Task: estimate the r2SCAN+rVV10, against HSE06's band edges result for Cu on Cd's site in CdBe4Te5 (I-4m2).
Answer: energy of the defect's acceptor level (E_VBM = 0) 0.63 eV and ionisation energy of the defect's deepest level with respect to the closer band edge 0.63 eV

Q: What does a hydrogen-like model (on r2SCAN's band mass) give for a Cu-on-Zn antisite defect in ZnCu2SiTe3S (No. 8) (remark: a hydrogen-like estimate)?
A: The energy of the defect's acceptor level (E_VBM = 0) is 0.03 eV and the ionisation energy of the defect's deepest level with respect to the closer band edge is 0.03 eV.